DFT results

OFR2 predicts that the neutral In_{i} defect in calcium indium lead chloride (CaIn2PbCl6) (R3, No. 146) (30-atom simulation cell) has a net spin moment of the cell of 0.985 μB and a largest spin moment on one atom of 0.178 μB. r²SCAN predicts that the neutral V_{Si} defect in Co2 La1 P1 Si1 (I4mm, No. 107) (25-atom simulation cell, with respect to the elemental phases) has a defect formation energy of 3.0 eV. r2SCAN+rVV10 gives molybdenum vanadium tungsten selenide (MoVW2Se8) (P2, No. 3) a reflectance at 589 nm of 37.19 %, a refractive index at 589 nm of 3.245, an extinction coefficient at 589 nm of 1.627, a refractive index at 193 nm of 1.549 and an extinction coefficient at 193 nm of 1.978. r2SCAN+rVV10 predicts that the Sn_{Bi} defect in Bi1 I1 O3 Te1 (P2_1/c, No. 14) (1 in every 4 substituted) has a net spin moment of the cell of 1 μB and a largest spin moment on one atom of 0.187 μB. HSE gives the Ce2 N2 Se1 (11-20) surface (P-3m1, No. 164) (5.8 Å thick film) a theoretical smallest direct gap of 2.130 eV. AM05 predicts that the Ag_{W} defect in D019 WCo3 (1 in every 6 substituted) has a density of states within about 0.4 eV of the Fermi level of 1.087 states/eV per atom, a spin polarisation near the Fermi level of -25.27 %, a net spin moment of the cell of 10.5 μB and a largest spin moment on one atom of 0.905 μB. r2SCAN+SOC predicts that the neutral V_{Ag} defect in intermetallic La5Ag2Zn (I4/mcm, No. 140) (32-atom simulation cell) has a density of states within about 0.4 eV of the Fermi level of 1.154 states/eV per atom. WC gives a slab model of the (111) surface of molybdenum oxide (MoO2) (about 8 Å thick, with selenium in place of the outermost oxygen) a density of states within about 0.2 eV of the Fermi level of 0.543 states/eV per atom, a spin polarisation near the Fermi level of -5.23 % and a largest spin moment on one atom of 1.239 μB. rev-vdW-DF2 gives an isolated sheet of ordered WSe0.5Te1.5 (P2/m, No. 10) (4 layers thick) an ionization energy of 4.5 eV. r²SCAN predicts that the neutral Ti_{i} defect in Ge4 O12 Ti1 Zr1 (C2, No. 5) (36-atom simulation cell) has a largest spin moment on one atom of 0.713 μB. PBEsol+DMFT gives the intermetallic VIr3 (0001) surface (P6_3/mmc, No. 194) (4.3 Å thick film) a largest lasting moment of a d shell in the paramagnet of 0.259 μB, a largest instantaneous moment of a d shell of 1.870 μB and a mass enhancement of the quasiparticles of 1.100. GGA-PBEsol predicts that the As1 Hf1 P1 Ti1 (11-20) surface (P-3m1, No. 164) (9.0 Å thick film) has a mean distance to the nearest neighbour of 2.447 Å, a distance between the film's outermost nuclei of 7.666 Å and a shortest distance between two atoms of 2.316 Å.